DFT results

monoclinic CaPuO₂Br in No. 11 / r2SCAN+U / distance to the convex hull 21 meV atom⁻¹ / ρ 6.10 g cm⁻³